| formula | space group | system | method | remark | surface energy per unit area [J/m2] |
|---|---|---|---|---|---|
| IrPd3As8 | R-3 | (0001) surface, 6.9 Å film | r2SCAN | doubtful: the cells may differ in a second way, such as a distortion that only some of them made, so their differences needn't come from the stated change | 1.41 |
| Al5BaNiPt(100) slab | Imm2, No. 44 | 6.2 Å film | mBEEF | doubtful: it includes the strain energy of another functional's geometry | 1.23 |
| BaNiO5Yb2(100) slab | Immm, No. 71 | 5.5 Å film | LDA | doubtful: it includes the strain energy of another functional's geometry | 1.60 |
| CoFeNi(001) slab | Pnma, No. 62 | 14.9 Å film | HISS | doubtful: it includes the strain energy of another functional's geometry | 1.53 |